Simulation summary

the aqueous cleavage of the Si-O bond of Si(CH3)3-OH (a cluster model of a low-k organosilicate) by OH⁻ (3 further explicit waters, etchant at 1 mol/L, associative path) was studied in ωB97M-V/C-PCM//B3LYP-D4 (remark: this method missed its lab check), where its Gibbs free energy of activation ΔG‡ at 25 °C for the greatest climb from the reactants or any previously reached minimum equals 74.8 kJ/mol and its log10 of the reaction rate per bond in 1/s from the Eyring equation at 25 °C with 1 M etchant equals -0.3.
Within PBE0-D3(BJ)/SMD//B3LYP-D4, the aqueous cleavage of the Sn-O bond of Sn(OH)3-OIn(OH)2(H2O) (a cluster model of an oxide of In, Ga, Zn or Sn, such as IGZO or ITO) by oxalic acid (3 further explicit waters, etchant at 1 mol/L, a path on which the metal first binds the new group) (remark: this method missed its lab check; the metal has fewer neighbors than in many solids, so may react far more easily than its film; the metal may hold too few waters; ωB97M-V's barriers on metals are below measured ones; forms with a further bridge, which can be much lower, were left out) is found to have a Gibbs free energy of activation ΔG‡ at 25 °C for the greatest climb from the reactants or any previously reached minimum of 71.0 kJ/mol and a log10 of the reaction rate per bond in 1/s from the Eyring equation at 25 °C with 1 M etchant of 0.4.
Within LC-ωPBE-D3(BJ)/SMD//B3LYP-D4, the Si-O bond-breaking step in wet etching of SiO₂ (modeled by the Si(OSiH₃)(OH)₂-OSiH₃ cluster) by liquid water (extra explicit H2O: 4, medium: pure water, mechanism: associative) (remark: this method missed its lab check) is found to have a Gibbs free energy of activation ΔG‡ at 25 °C for the greatest climb from the reactants or any previously reached minimum of 79.9 kJ/mol and a lg(k/s⁻¹) per bond from Eyring theory in pure H2O at 25 °C of -1.2.
Within PBE0-D3(BJ)/SMD//B3LYP-D4, the aqueous oxidation of the Si-Si bond of Si(OH)3-Si(OH)3 (a cluster model of silicon) by peracetic acid (stepwise oxidative pathway, 1 M etchant, 3 added explicit waters) (remark: this method missed its lab check) is found to have a Gibbs free energy of activation ΔG‡ at 25 °C for the greatest climb from the reactants or any previously reached minimum of 81.9 kJ/mol and a log10 of the reaction rate per bond in 1/s from the Eyring equation at 25 °C with 1 M etchant of -1.5.
Within ωB97M-V/SMD//B3LYP-D4, the Ge-Ge bond oxidation of GeH(GeH₃)(OH)-GeH₃ (germanium cluster model) by H₂O₂ with F⁻ in aqueous solution (3 additional explicit waters, 1 M preassociated etchant, alternative (not the lowest) path, multistep oxidation) (remark: this method missed its lab check; ωB97M-V's barriers for Ge and SiGe are far above those from measured etch rates) is found to have a Gibbs free energy of activation ΔG‡ at 25 °C for the greatest climb from the reactants or any previously reached minimum of 151.3 kJ/mol.
Si-C cleavage by HF₂⁻(aq) in SiF₃-CH₂Si(OH)₃ (cluster model for SiC or SiCO) (associative attack at 1 molar etchant, with 3 more water molecules included explicitly) was studied in ωB97M-V/C-PCM//B3LYP-D4 (remark: this method missed its lab check), where its Gibbs free energy of activation ΔG‡ at 25 °C for the greatest climb from the reactants or any previously reached minimum equals 109.5 kJ/mol and its log10 of the reaction rate per bond in 1/s from the Eyring equation at 25 °C with 1 M etchant equals -6.4.
the aqueous cleavage of the Si-O bond of Si(OH)2-O in the ring Si(OH)2O(SiH2O) (a cluster model of strained SiO2) by two HF (1 M pre-complexed etchant, +3 explicit H2O, associative route, alternative to the lowest route found) was studied in ωB97M-V/C-PCM//B3LYP-D4 (remark: this method missed its lab check), where its Gibbs free energy of activation ΔG‡ at 25 °C for the greatest climb from the reactants or any previously reached minimum equals 49.1 kJ/mol.
the aqueous-phase reaction of OH⁻ with Si(SiH₃)(OH)₂-SiH₃ (Si cluster model) that breaks the Si-Si bond (associative attack at 1 molar etchant, with 4 more water molecules included explicitly) was studied in PBE0-D3(BJ)/SMD//B3LYP-D4 (remark: this method missed its lab check), where its Gibbs free energy of activation ΔG‡ at 25 °C for the greatest climb from the reactants or any previously reached minimum equals 62.0 kJ/mol and its log10 of the reaction rate per bond in 1/s from the Eyring equation at 25 °C with 1 M etchant equals 1.9.
HF-mediated Si–Ge bond scission in the SiGe model cluster Si(GeH₃)(SiH₃)(OH)-GeH₃ in water (associative attack at 1 molar etchant, with 3 more water molecules included explicitly) was studied in ωB97M-V/SMD//B3LYP-D4 (remark: this method missed its lab check; ωB97M-V's barriers for Ge and SiGe are far above those from measured etch rates), where its Gibbs free energy of activation ΔG‡ at 25 °C for the greatest climb from the reactants or any previously reached minimum equals 72.0 kJ/mol, its log10 of the reaction rate per bond in 1/s from the Eyring equation at 25 °C with 1 M etchant equals 0.2 and its log10 of the bimolecular Eyring rate constant per bond (L mol⁻¹ s⁻¹, 25 °C, dilute limit) equals 0.2.
Within r²SCAN-D4/SMD//B3LYP-D4, the aqueous cleavage of the Si-O bond of Si(OH)3-OAl(OH)3⁻ (a cluster model of a silicate of Al) by water (helped by H3PO4) (explicit solvation by 3 further H2O, 1 mol dm⁻³ etchant, associative mechanism as an alternative to the lowest route found) (remark: this method missed its lab check; the metal has fewer neighbors than in many solids, so may react far more easily than its film; the metal may hold too few waters; forms with a further bridge, which can be much lower, were left out) is found to have a Gibbs free energy of activation ΔG‡ at 25 °C for the greatest climb from the reactants or any previously reached minimum of 70.8 kJ/mol.
Ge–Si bond scission in GeH₃-SiH₃, a molecular model of SiGe, via acidic hydrolysis with H₃O⁺ in water (adduct-free direct pathway, 1 M etchant, 3 added explicit waters) was studied in DLPNO-CCSD(T)/CBS//B3LYP-D4 plus ωB97M-V/SMD solvation (remark: this method missed its lab check; ωB97M-V's barriers for Ge and SiGe are far above those from measured etch rates), where its Gibbs free energy of activation ΔG‡ at 25 °C for the greatest climb from the reactants or any previously reached minimum equals 215.3 kJ/mol and its log10 of the reaction rate per bond in 1/s from the Eyring equation at 25 °C with 1 M etchant equals -24.9.
the aqueous cleavage of the Si-O bond of Si(OSiH3)2(CH3)-OSiH3 (a cluster model of a low-k organosilicate) by water (helped by F⁻) (3 further explicit waters, etchant at 1 mol/L, associative path) was studied in r²SCAN-D4/SMD//B3LYP-D4 (remark: this method missed its lab check), where its Gibbs free energy of activation ΔG‡ at 25 °C for the greatest climb from the reactants or any previously reached minimum equals 80.7 kJ/mol and its log10 of the reaction rate per bond in 1/s from the Eyring equation at 25 °C with 1 M etchant equals -1.3.
NH₂O⁻-induced splitting of SiH₂(GeH₃)-GeH₃ (SiGe model cluster) at its Si–Ge bond under aqueous conditions (associative attack at 1 molar etchant, with 3 more water molecules included explicitly) was studied in PBE0-D3(BJ)/SMD//B3LYP-D4 (remark: this method missed its lab check; ωB97M-V's barriers for Ge and SiGe are far above those from measured etch rates), where its Gibbs free energy of activation ΔG‡ at 25 °C for the greatest climb from the reactants or any previously reached minimum equals 45.3 kJ/mol and its log10 of the reaction rate per bond in 1/s from the Eyring equation at 25 °C with 1 M etchant equals 4.9.
Within ωB97M-V/SMD//B3LYP-D4, the Ge–O bond-breaking reaction between HF₂⁻ and GeF₃-OSi(OH)₃ (germanium silicate in the cluster approximation) under aqueous conditions (explicit solvation by 3 further H2O, 1 mol dm⁻³ etchant, associative mechanism as an alternative to the lowest route found) (remark: this method missed its lab check; rough, as a constrained structure stands in for a saddle) is found to have a Gibbs free energy of activation ΔG‡ at 25 °C for the greatest climb from the reactants or any previously reached minimum of 40.5 kJ/mol.
Within ωB97M-V/SMD//B3LYP-D4, the aqueous oxidation of the Si-H bond of Si-H at a corner of a ten-atom cage cut from silicon and capped with H, as on a (111) face (a cluster model of silicon) by peracetic acid with HF (1 mol dm⁻³ preassociated etchant, 3 further water molecules treated explicitly, oxidation in one elementary step) (remark: this method missed its lab check) is found to have a Gibbs free energy of activation ΔG‡ at 25 °C for the greatest climb from the reactants or any previously reached minimum of 134.8 kJ/mol and a base-10 logarithm of the per-bond Eyring rate in s⁻¹ at 25 °C and a pre-associated etchant concentration of 1 mol L⁻¹ of -10.8.
HF + HCl attack on the Si-O bond of the borosilicate glass cluster Si(OH)₃-OB(OH)₂, aqueous phase (1 M pre-complexed etchant, +3 explicit H2O, associative route, alternative to the lowest route found) was studied in PBE0-D3(BJ)/SMD//B3LYP-D4 (remark: this method missed its lab check), where its Gibbs free energy of activation ΔG‡ at 25 °C for the greatest climb from the reactants or any previously reached minimum equals 54.1 kJ/mol.
the reaction of water with Si(OH)₃–CH₂Si(OH)₃ (model compound for SiC or SiCO) that cleaves the Si–C linkage in aqueous solution (3 additional explicit water molecules, pure water, direct pathway without an adduct, not the lowest path found) was studied in PBE0-D3(BJ)/SMD//B3LYP-D4 (remark: this method missed its lab check), where its Gibbs free energy of activation ΔG‡ at 25 °C for the greatest climb from the reactants or any previously reached minimum equals 175.3 kJ/mol.
Within PBE0-D3(BJ)/SMD//B3LYP-D4, Ti–O bond scission in Ti(OH)₃-OTi(OH)₃, a molecular model of TiO₂, via acidic hydrolysis with H₃O⁺ in water (no extra explicit H2O, [etchant] = 1 M, hydrolytic pathway) (remark: this method missed its lab check; the metal has fewer neighbors than in many solids, so may react far more easily than its film; the metal may hold too few waters; with so few waters the barrier may be far off; ωB97M-V's barriers on metals are below measured ones; forms with a further bridge, which can be much lower, were left out) is found to have a Gibbs free energy of activation ΔG‡ at 25 °C for the greatest climb from the reactants or any previously reached minimum of 50.1 kJ/mol and a log10 of the reaction rate per bond in 1/s from the Eyring equation at 25 °C with 1 M etchant of 4.0.
aqueous-phase silicon–nitrogen bond hydrolysis assisted by HF in silicon nitride modeled as the Si(NHSiH₃)₃-NH₂ cluster (explicit solvation by 3 further H2O, 1 mol dm⁻³ etchant, associative mechanism as an alternative to the lowest route found) was studied in LC-ωPBE-D3(BJ)/SMD//B3LYP-D4 (remark: this method missed its lab check; ωB97M-V's Si-N barriers are far below those from measured etch rates), where its Gibbs free energy of activation ΔG‡ at 25 °C for the greatest climb from the reactants or any previously reached minimum equals 51.1 kJ/mol.
H₃PO₄-mediated Si–O bond scission in the SiO₂ model cluster Si(OSiH₃)F₂-OSiH₃ in water (1 additional explicit water molecule(s), etchant 1 mol/L, associative pathway) was studied in PBE0-D3(BJ)/SMD//B3LYP-D4 (remark: this method missed its lab check), where its Gibbs free energy of activation ΔG‡ at 25 °C for the greatest climb from the reactants or any previously reached minimum equals 50.3 kJ/mol and its log10 of the reaction rate per bond in 1/s from the Eyring equation at 25 °C with 1 M etchant equals 4.0.
the aqueous cleavage of the Ge-Ge bond of GeH2-Ge on an edge of a ten-atom cage cut from germanium and capped with H, as on a (100) face (a cluster model of germanium) by water (3 additional explicit water molecules, pure water, direct pathway without an adduct, not the lowest path found) was studied in PBE0-D3(BJ)/SMD//B3LYP-D4 (remark: this method missed its lab check; rough, as a constrained structure stands in for a saddle; ωB97M-V's barriers for Ge and SiGe are far above those from measured etch rates), where its Gibbs free energy of activation ΔG‡ at 25 °C for the greatest climb from the reactants or any previously reached minimum equals 170.1 kJ/mol.
Si-O bond breaking by F⁻(aq) in SiO₂ modeled as a Si(OSiH₃)F₂-OSiH₃ cluster (2 additional explicit water molecules, 1 M etchant, associative mechanism, second alternative to the lowest pathway found) was studied in LC-ωPBE-D3(BJ)/SMD//B3LYP-D4 (remark: this method missed its lab check; rough, as a constrained structure stands in for a saddle), where its Gibbs free energy of activation ΔG‡ at 25 °C for the greatest climb from the reactants or any previously reached minimum equals 61.6 kJ/mol.
Within r²SCAN-D4/SMD//B3LYP-D4, the wet-etch reaction in which aqueous HF₂⁻ breaks the Ge-Ge bond of germanium modeled as a GeH₂(GeH₃)-GeH₃ cluster (no further explicit solvent waters, etchant at 1 M, direct pathway, no adduct) (remark: this method missed its lab check; with so few waters the barrier may be far off; ωB97M-V's barriers for Ge and SiGe are far above those from measured etch rates) is found to have a Gibbs free energy of activation ΔG‡ at 25 °C for the greatest climb from the reactants or any previously reached minimum of 129.1 kJ/mol and a log10 of the reaction rate per bond in 1/s from the Eyring equation at 25 °C with 1 M etchant of -9.8.
Within r²SCAN-D4/SMD//B3LYP-D4, the aqueous cleavage of the B-O bond of [BF3-OSiH3]⁻ (a cluster model of borosilicate glass) by acid hydrolysis with H3O⁺ (adduct-free direct pathway, 1 M etchant, 3 added explicit waters) (remark: this method missed its lab check) is found to have a Gibbs free energy of activation ΔG‡ at 25 °C for the greatest climb from the reactants or any previously reached minimum of 99.9 kJ/mol and a log10 of the reaction rate per bond in 1/s from the Eyring equation at 25 °C with 1 M etchant of -4.7.
the aqueous cleavage of the Si-N bond of Si(OPO(OH)2)(OH)2-NHSiH3 (a cluster model of nitride in phosphoric acid) by HO2⁻ (keeping its O-O bond) (explicit solvation by 3 further H2O, 1 mol dm⁻³ etchant, associative mechanism as an alternative to the lowest route found) was studied in ωB97M-V/C-PCM//B3LYP-D4 (remark: this method missed its lab check; ωB97M-V's Si-N barriers are far below those from measured etch rates), where its Gibbs free energy of activation ΔG‡ at 25 °C for the greatest climb from the reactants or any previously reached minimum equals 80.9 kJ/mol.
Within ωB97M-V/C-PCM//B3LYP-D4, aqueous-phase OH⁻ attack cleaving the Sn–N linkage of the SnF₃-NHSn(OH)₃ cluster representing an oxidized tin nitride surface (extra explicit H2O: 3, etchant: 1 mol/L, reaction type: hydrolysis) (remark: this method missed its lab check; rough, as its top isn't a saddle; the metal has fewer neighbors than in many solids, so may react far more easily than its film; the metal may hold too few waters; ωB97M-V's barriers on metals are below measured ones; forms with a further bridge, which can be much lower, were left out) is found to have a Gibbs free energy of activation ΔG‡ at 25 °C for the greatest climb from the reactants or any previously reached minimum of 92.0 kJ/mol and a log10 of the reaction rate per bond in 1/s from the Eyring equation at 25 °C with 1 M etchant of -3.3.
Within ωB97M-V/C-PCM//B3LYP-D4, H₂PO₄⁻-induced splitting of Si(CH₃)₂(NH₂)-NHSiH₃ (SiCN model cluster) at its Si–N bond under aqueous conditions (associative attack at 1 molar etchant, with 3 more water molecules included explicitly) (remark: this method missed its lab check; ωB97M-V's Si-N barriers are far below those from measured etch rates) is found to have a Gibbs free energy of activation ΔG‡ at 25 °C for the greatest climb from the reactants or any previously reached minimum of 62.1 kJ/mol and a log10 of the reaction rate per bond in 1/s from the Eyring equation at 25 °C with 1 M etchant of 1.9.
the aqueous cleavage of the Si-Si bond of SiF₂-Si on an edge of a ten-atom silicon cage capped with H, as on a (100) face (a cluster model of silicon), by water (helped by NH₃) (associative attack at 1 molar etchant, with 3 more water molecules included explicitly) was studied in PBE0-D3(BJ)/SMD//B3LYP-D4 (remark: this method missed its lab check), where its Gibbs free energy of activation ΔG‡ at 25 °C for the greatest climb from the reactants or any previously reached minimum equals 38.0 kJ/mol and its log10 of the reaction rate per bond in 1/s from the Eyring equation at 25 °C with 1 M etchant equals 6.1.
Within ωB97M-V/C-PCM//B3LYP-D4, the aqueous cleavage of the Al-N bond of AlCl2(H2O)-NHAl(OH)2(H2O) (a cluster model of AlN) by HF2⁻ (3 further explicit waters, etchant at 1 mol/L, a path on which the metal first binds the new group) (remark: this method missed its lab check; the metal has fewer neighbors than in many solids, so may react far more easily than its film; the metal may hold too few waters; ωB97M-V's barriers on metals are below measured ones; forms with a further bridge, which can be much lower, were left out) is found to have a Gibbs free energy of activation ΔG‡ at 25 °C for the greatest climb from the reactants or any previously reached minimum of 36.0 kJ/mol and a log10 of the reaction rate per bond in 1/s from the Eyring equation at 25 °C with 1 M etchant of 6.5.
Within DLPNO-CCSD(T)/CBS//B3LYP-D4 plus ωB97M-V/SMD solvation, the aqueous-phase oxidation of SiH₂(OH)-GeH₃ (a cluster representing SiGe) at the Si-Ge bond by the ClO⁻ ion (+3 explicit H2O, 1 M etchant, 1-step oxidation) (remark: this method missed its lab check; only the oxidant's O transfer was searched, and its Cl transfer may be much faster; ωB97M-V's barriers for Ge and SiGe are far above those from measured etch rates) is found to have a Gibbs free energy of activation ΔG‡ at 25 °C for the greatest climb from the reactants or any previously reached minimum of 38.1 kJ/mol and a log10 of the reaction rate per bond in 1/s from the Eyring equation at 25 °C with 1 M etchant of 6.1.
Within ωB97M-V/SMD//B3LYP-D4, the aqueous cleavage of the Ge-O bond of Ge(SiH3)3-OH (a cluster model of SiGe) by water (3 further explicit waters, in pure water, direct path with no adduct) (remark: this method missed its lab check) is found to have a Gibbs free energy of activation ΔG‡ at 25 °C for the greatest climb from the reactants or any previously reached minimum of 107.4 kJ/mol and a lg(k/s⁻¹) per bond from Eyring theory in pure H2O at 25 °C of -6.0.
Within LC-ωPBE-D3(BJ)/SMD//B3LYP-D4, the attack of aqueous F⁻, accompanied by NH₄⁺, on SiO₂ (modeled by the Si(OSiH₃)₂(OH)-OH cluster) with rupture of the Si–O bond (associative route in 1 M pre-associated etchant with 3 extra explicit solvent waters) (remark: this method missed its lab check) is found to have a Gibbs free energy of activation ΔG‡ at 25 °C for the greatest climb from the reactants or any previously reached minimum of 67.9 kJ/mol and a base-10 logarithm of the per-bond Eyring rate in s⁻¹ at 25 °C and a pre-associated etchant concentration of 1 mol L⁻¹ of 0.9.